First-principles data

1. cubic AlPt3, Be atom occupying an Al lattice site, 1/8 substitution: AM05 (remark: doubtful: it includes the strain energy of another functional's geometry) substitution energy E_sub 1.8 eV
2. GaPt5As (P4/mmm, no. 123): WC DOS within ~0.4 eV of E_F 0.238 states/eV per atom